thermal ALD of Ir on Ir(111) from Ir(acac)3, then O3, then H2, doses: 10 Pa for 2 s then 100 Pa for 10 s then 100 Pa for 10 s, with 5 s purges, acac: acetylacetonate; a mean-field microkinetic model on optB88-vdW//rev-vdW-DF2 (worse than guessing on published processes) (remark: this model missed its lab check; the model has no sink for the precursor's carbon, so any that stays limits growth; no growth of Ir, with solid C favoured; that may be false, as this functional puts deposition too far uphill); net GPC (Ir, 100 °C): 0.00 atoms/nm²
thermal ALD of IrSi on Si-terminated IrSi(011) (axes b < a < c) from IrF6, then SiH2Cl2, doses: 10 Pa for 2 s then 100 Pa for 10 s, with 5 s purges; a mean-field microkinetic model on rev-vdW-DF2 (worse than guessing on published processes) (remark: this model missed its lab check; some by-products' volatility is assumed; saturation is unsure, as dense layers rebuild the surface; by-products leave only because the model's crowding weakens their binding; self-limited growth, off the film's composition; the amount may depend on the film's assumed reach); net GPC (Ir, 400 °C): 1.3 atoms/nm²; net GPC (Si, 400 °C): 0.49 atoms/nm²